First-principles data

## Al1 N2 Ti1 (I41/amd, #141), iodine trapped by the titanium vacancy, I in a 6N+3Ti shell, one Al atom on an Ti site
r2SCAN meta-GGA results
remark: not checked against measurements; the small cell strains the interstitial, raising its energy; the lone vacancy reconstructs, with one Al atom moved from its own site to a site of Ti
interstitial I–vacancy binding energy without zero-point correction (positive = attractive): 4.11 eV
ZPE-corrected binding energy of interstitial iodine to the vacancy (positive for attraction): 4.11 eV